Mg4Nb2Pd3Au3 in I4/mmm by HSE06 (remark: doubtful: the cell and its end members may not have kept one structure) -> ΔE_mix vs. P4/mmm Mg2NbPd3 and P4/mmm Mg2NbAu3 8.669 meV atom⁻¹